(101)-oriented α-cristobalite SiO₂ with a single-silanol surface concentration of 4.9 × 10¹⁴ cm⁻², F atom (in a molecule with no bond to the surface; bonded to Br) of intact adsorbed BrF3, coverage 0.61 per nm²; r²SCAN on r²SCAN+rVV10 geometries (remark: less sure, as electrons probably drifted into a level that the hole pulls down); Bader charge of F with the core hole (hole charge included) 0.09 e; adsorbate's uptake of Bader electrons in response to core ionisation (overstates the charge transfer) 0.30
TiAlN₂ (space group I4₁/amd, no. 141), Cl interstitial defect, Cl takes a site of N and pushes that atom out, under 1 bar of Cl2, if no compound forms; r2SCAN (remark: not checked against measurements; the small cell strains the interstitial, raising its energy); log10 of the equilibrium concentration of dissolved Cl in atoms per host atom at 100 °C -106.9; log10 of the equilibrium concentration of dissolved Cl in atoms per host atom at 400 °C -61.3; log10 of the equilibrium concentration of dissolved Cl in atoms per host atom at 800 °C -40.1
a free-standing (111) film of 5 cation layers cut from non-polar orthorhombic (Pbcn) Hf0.5Zr0.5O2, indexed on a 4.9 × 5.7 × 5.2 Å cell, Hf and Zr in alternate planes, in-plane lattice relaxed, with areas as cut, bare; r²SCAN+rVV10 (remark: not checked against measurements); energy of the uncleaved crystal above the bulk monoclinic phase (space group P21/c) 131.9 meV per cation
amorphous In2O3, O atom (bonded to 3 In; 1.90 Å from the defect) at interstitial H (charge +1; as a hydroxyl; nearest metals In at 2.4 Å, In at 2.7 Å, In at 2.7 Å, In at 2.8 Å and In at 2.8 Å); r2SCAN (remark: not checked against measurements; a learned potential made the glass; without the cell's charged background, about 0.2 eV higher per unit of positive charge; with the core hole its sign may differ); O 1s XPS binding energy shift (initial-state approximation) referenced to the mean of all O sites in the defect-free film -0.23 eV; initial-state chemical shift of the O 1s XPS binding energy from the same atom's defect-free value 0.29 eV
beryllium selenide (BeSe) (space group F4̄3m, no. 216), in shear on (111) along [-1-12], other stresses relaxed; r2SCAN (remark: not checked against measurements); engineering shear strain γ at the ideal shear strength 29.8 %
bare (110)-oriented tantalum surface, surface Ta atom (bonded to 10 Ta, and to 2 O of the adsorbate; 0.1 Å above the adsorbate-free surface's top heavy atom) beside intact adsorbed HCOOH, coverage 0.81 per nm²; r²SCAN+rVV10; shortest Ta–Ta bond 2.80 Å; maximum Ta–Ta bond length 3.41 Å; minimum substrate–adsorbate bond length d(Ta–O) 2.23 Å; longest surface–adsorbate Ta–O bond 2.45 Å
hexagonal boron nitride, O-B pair (O_N–B_N), at the measured lattice, charge 0, spin 1/2, about C1 symmetry, nucleus: N with 3 B at 1.44 to 1.45 Å, 3.25 Å from the atom with the most spin; HSE06; integrated p spin density inside the atomic PAW sphere 0.009 electrons
a-InZnO (In:Zn = 1:3), In atom (bonded to 5 O; 3.14 Å from the defect) at an O vacancy (charge +2; the missing O was bonded to 1 In and 3 Zn; nearest metals Zn at 2.3 Å, Zn at 2.3 Å, Zn at 2.5 Å, In at 2.5 Å and Zn at 3.1 Å); r2SCAN (remark: not checked against measurements; a learned potential made the glass; includes a lasting rearrangement of the glass; without the cell's charged background, about 0.2 eV higher per unit of positive charge; with the core hole its sign may differ); In 1s XPS binding energy shift (initial-state approximation) referenced to the mean of all In sites in the defect-free film -0.21 eV; initial-state chemical shift of the In 1s XPS binding energy from the same atom's defect-free value -0.07 eV
TiN (space group Fm-3m), in shear on (111) along [11-2], other stresses relaxed; r2SCAN (remark: past the first instability in r2SCAN); strain perpendicular to the slip plane at a shear strain of 38.5% 11.5 %; strain perpendicular to the slip plane at a shear strain of 42% 13.2 %; strain perpendicular to the slip plane at a shear strain of 45.5% 15.0 %; strain perpendicular to the slip plane at a shear strain of 49% 16.9 %; strain perpendicular to the slip plane at a shear strain of 52.5% 19.1 %
bilayer of boron phosphide on WSSe (Se-W-S from the bottom) in AbA Ca stacking, sites lettered from the bottom, anions in capitals, strained to a common lattice; optB86b-vdW (remark: not checked against measurements; sensitive to the choice of valence shells); stacking energy relative to AbA Bc 39.28 meV per unit cell; interlayer distance between facing atomic planes 3.540 Å
magnesium monoxide (MgO) (space group Fm3̄m, no. 225), H-N pair (Hᵢ–N_O), charge +1, spin 1/2, about Cs symmetry, nucleus: O with 6 Mg at 2.07 to 2.16 Å, 2.93 Å from the atom with the most spin, mean of 2 alike; HSE06; integrated p spin density inside the atomic PAW sphere 0.055 electrons
splitting of AlH₃(N(CH₃)₃)* into AlH₃* and N(CH₃)₃* on the Mo(110) surface precovered with 14.3 Al per nm², 1.12 nm² cell; harmonic transition-state theory on optB88-vdW//rev-vdW-DF2 (remark: the same calculation in rev-vdW-DF2 missed its lab check on clean surfaces' barriers; may be too fast, as any rise to the separated fragments isn't counted); log10 of the forward rate constant in s⁻¹ at 200 °C 7.7; log10 of the forward rate constant in s⁻¹ at 300 °C 8.8; log10 of the forward rate constant in s⁻¹ at 400 °C 9.6; log10 of the reactive sticking probability at 300 °C 0.0
rhodium aluminide (RhAl) (space group Pm3̄m, no. 221), vacancy-mediated migration of Sc, on Al's site, paired with a vacancy of Al; r2SCAN; QTAIM charge of Sc in the ground-state configuration 1.57 e; Sc magnetic moment in the lowest-energy configuration 0 μ_B; ΔV_rel (ground state) -0.2 Å³; minimum Sc-Rh distance in the ground state 2.62 Å; minimum Sc-Al distance in the ground state 2.98 Å
ferroelectric Pca2_1 Hf₀.₅Zr₀.₅O₂(001) film sandwiched between W(110) electrodes under short-circuit conditions, 8 cation planes thick, ordered alloy, bcc W strained to fit the film, abrupt single-domain model, polarization counted from cubic fluorite, with Ta in place of all the outermost cations and 1/2 O added for each outermost cation at its top interface, polarized toward the top interface; PBEsol on r²SCAN+rVV10 geometries (remark: not checked against measurements); out-of-plane internal field E_int in the film (positive if parallel to the polarization) -0.9 MV/cm
cubic gallium monoarsenide, C interstitial defect, in its lowest form at each charge; DD-r²SCAN (remark: the spin is unsure); lowest principal elastic dipole moment at charge 0 (positive sign: defect expands the lattice) -0.3 eV; intermediate eigenvalue of the elastic dipole tensor in charge state 0 (positive for lattice expansion) 7.5 eV; elastic dipole tensor, max. principal value (q = 0, > 0 for expansion) 12.9 eV
zinc-blende GaP (space group F-43m), Si on P's site, charge 0, spin 1/2, about Cs symmetry, nucleus: P with 4 Ga at 2.36 to 2.37 Å, 3.88 Å from the atom with the most spin, mean of 2 alike; PBEsol on HSE06 geometries (remark: probably depends on the cell's size; sensitive to the k-mesh); Voronoi atomic spin population ρ 0.037 electrons